First-principles data

| compound | system | theory | remark | result |
|---|---|---|---|---|
| slab model of the orthorhombic Pca21 ZrO2 (101) surface (free-standing, 8 cation layers) | polar c axis, 3 O adsorbed as peroxide per 37 Å² cell on each surface | r2SCAN+rVV10 | not checked against measurements | effective coordination number (ECoN) of cation layer 1 from the positive polar face 6.6; effective coordination number (ECoN) of cation layer 2 from the positive polar face 7.1; effective coordination number (ECoN) of cation layer 3 from the positive polar face 6.4; effective coordination number (ECoN) of cation layer 4 from the positive polar face 6.1; effective coordination number (ECoN) of cation layer 5 from the positive polar face 6.3; effective coordination number (ECoN) of cation layer 6 from the positive polar face 6.7 |
| unsupported (001) thin film of β-phase (C2/m) Ga2O3 with a thickness of 6 cation layers | orientation referred to a 12.2 Å × 3.0 Å × 5.8 Å cell, 2×1 periodic cell, after adsorption of 4 H2O per 37 Å² on each face | r2SCAN+rVV10 | not checked against measurements | cation layer 1 effective coordination number (layers numbered from the surface, mean of top and bottom) 4.9; cation layer 2 effective coordination number (layers numbered from the surface, mean of top and bottom) 4.9; cation layer 3 effective coordination number (layers numbered from the surface, mean of top and bottom) 4.9 |
| slab model of the orthorhombic Pca21 Hf0.5Zr0.5O2 (001) surface (free-standing, 6 cation layers) | polarization along the c axis, alternating Hf/Zr layers, NH2⁻ added to the positive side and H⁺ to the negative side, 1 of each per 26 Å² surface cell | r2SCAN+rVV10 | not checked against measurements | effective coordination number (ECoN) of cation layer 1 from the positive polar face 5.4; effective coordination number (ECoN) of cation layer 2 from the positive polar face 6.8; effective coordination number (ECoN) of cation layer 3 from the positive polar face 6.8; effective coordination number (ECoN) of cation layer 4 from the positive polar face 6.8; effective coordination number (ECoN) of cation layer 5 from the positive polar face 6.7; effective coordination number (ECoN) of cation layer 6 from the positive polar face 5.7 |
| slab model of the orthorhombic Pca21 HfO2 (011) surface (free-standing, 8 cation layers) | c as polar axis, N and F replacing O on the (+) and (−) surfaces respectively, 1 each per 37 Å² cell | r2SCAN+rVV10 | not checked against measurements | effective coordination number (ECoN) of cation layer 1 from the positive polar face 5.2; effective coordination number (ECoN) of cation layer 2 from the positive polar face 6.6; effective coordination number (ECoN) of cation layer 3 from the positive polar face 6.8; effective coordination number (ECoN) of cation layer 4 from the positive polar face 6.7; effective coordination number (ECoN) of cation layer 5 from the positive polar face 6.8; effective coordination number (ECoN) of cation layer 6 from the positive polar face 6.7 |
| a free-standing (11-20) film of 8 cation layers cut from wurtzite (P63mc) AlN | bare | r2SCAN+rVV10 | not checked against measurements | cation layer 1 effective coordination number (layers numbered from the surface, mean of top and bottom) 3.0; cation layer 2 effective coordination number (layers numbered from the surface, mean of top and bottom) 4.0; cation layer 3 effective coordination number (layers numbered from the surface, mean of top and bottom) 4.0; cation layer 4 effective coordination number (layers numbered from the surface, mean of top and bottom) 4.0 |
| freestanding anatase-phase (I41/amd) TiO2 nanosheet with (100) faces and 6 cation layers | without adsorbed species | r2SCAN+rVV10 | not checked against measurements | cation layer 1 effective coordination number (layers numbered from the surface, mean of top and bottom) 4.5; cation layer 2 effective coordination number (layers numbered from the surface, mean of top and bottom) 5.6; cation layer 3 effective coordination number (layers numbered from the surface, mean of top and bottom) 5.9 |
| isolated slab of 6 cation layers cleaved from bulk rutile SnO2 (P42/mnm) along the (100) plane | uncapped, biaxial strain: -2% | r2SCAN+rVV10 | not checked against measurements | cation layer 1 effective coordination number (layers numbered from the surface, mean of top and bottom) 4.9; cation layer 2 effective coordination number (layers numbered from the surface, mean of top and bottom) 6.0; cation layer 3 effective coordination number (layers numbered from the surface, mean of top and bottom) 6.0 |
| free-standing (0001) film of 4 cation layers cut from layered hexagonal (P63/mmc) GaN | Miller indices referred to a 3.3 × 3.3 × 4.7 Å cell, clean surface | r2SCAN+rVV10 | not checked against measurements | effective co-ordination number of cation layer 1, counting inwards from the face whose vacuum level is higher 3.4; effective co-ordination number of cation layer 2, counting inwards from the face whose vacuum level is higher 3.5; effective co-ordination number of cation layer 3, counting inwards from the face whose vacuum level is higher 3.5; effective co-ordination number of cation layer 4, counting inwards from the face whose vacuum level is higher 3.4 |
| free-standing rs-MgO(100) (bulk space group Fm-3m, thickness of 8 cation layers) | uncapped, biaxial strain: +2% | r2SCAN+rVV10 | not checked against measurements | cation layer 1 effective coordination number (layers numbered from the surface, mean of top and bottom) 5.0; cation layer 2 effective coordination number (layers numbered from the surface, mean of top and bottom) 6.0; cation layer 3 effective coordination number (layers numbered from the surface, mean of top and bottom) 6.0; cation layer 4 effective coordination number (layers numbered from the surface, mean of top and bottom) 6.0 |
| free-standing θ-Al2O3(001) slab (C2/m) with 6 cation layers | indexed on a 11.8 × 2.9 × 5.6 Å cell, 2×1 cell, with 1 × (O added as a peroxide) on each face per 34 Å² cell | r2SCAN+rVV10 | not checked against measurements | cation layer 1 effective coordination number (layers numbered from the surface, mean of top and bottom) 4.7; cation layer 2 effective coordination number (layers numbered from the surface, mean of top and bottom) 4.9; cation layer 3 effective coordination number (layers numbered from the surface, mean of top and bottom) 4.9 |